Computed values

| Crystal | Space group | Theory | Imaginary dielectric function ε_2 (interband only) at 3 eV | Imaginary dielectric function ε_2 (interband only) at 5 eV |
|---|---|---|---|---|
| La6Si2AsI3 | C2/m | r²SCAN+rVV10 | 9.7 | 5.5 |